Simulation summary

At the Boltzmann equation in PET-OMat, on a structure that the potential relaxed and DFT didn't level, HoPr$_{3}$O$_{4}$Te$_{2}$ in P4mm (temperature: 300) shows a relative coherence contribution to the lattice thermal conductivity at 300 K (BTE, machine-learned potential) of 3 %, a four-phonon scattering fraction for heat-carrying phonons at 300 K (BTE, MLIP) of 9 % and a phonon MFP at 50% of cumulative κ$_{L}$ at 300 K from the Boltzmann transport equation with an MLIP of 14.4 nm.